Simulation summary

InGa3Ge2S2 (Pc), (010) surface by r2SCAN meta-GGA => γ_surf 0.55 J/m2
VAl3O6 (R32), (0001) surface by r²SCAN+U => γ_surf 1.66 J/m2
C49 titanium digermanide, (010) surface by DFT (PBEsol) => γ_surf 1.43 J/m2
Ni2CoSi3 (Cmmm), (131) surface by r2SCAN meta-GGA => γ_surf 1.77 J/m2
NaPd3Si2 (Imma), (010) surface by r2SCAN meta-GGA => γ_surf 1.16 J/m2
InSr2Sb2F (P42/mcm), (101) surface by r²SCAN+rVV10 => γ_surf 0.57 J/m2
SnIr4Sb3 (R3), (3-2-12) surface by r2SCAN meta-GGA => γ_surf 0.78 J/m2
Al3CuPN5 (C2221), (150) surface by r2SCAN meta-GGA => γ_surf 2.48 J/m2
SnTe (Pm-3m), (111) surface by r²SCAN+rVV10 (remark: perhaps lowered by a distortion) => γ_surf 0.27 J/m2
C15 ScAl2 (Fd-3m), (311) surface by r2SCAN meta-GGA => γ_surf 1.48 J/m2
Cd3Mg4Se2S5 (I-4m2), (100) surface by r2SCAN meta-GGA => γ_surf 0.53 J/m2
Al4CoSr (Pmma), (001) surface, without spin polarization by DFT (PBEsol) => γ_surf 0.96 J/m2